Computed values

Within DFT-PBEsol, Al5P4As [I-4] is found to have a calculated direct gap E_g,dir of 1.825 eV.
Within r2SCAN+D3(BJ), sodium barium strontium phosphide (Na2BaSrP2) [P-4m2] is found to have an average electron effective mass of 0.25 m_e.
lanthanum zinc tin silicide (LaZnSn2Si) [I4mm] was studied in r2SCAN-L (remark: doubtful: it includes the strain energy of another functional's geometry), where its ΔE_f equals -0.2 eV/atom.
Within hybrid DFT (HSE06), Mn2GeSe4 [Cmmm] (remark: not the ground state) is found to have a Debye characteristic temperature from elastic data of 286.0 K.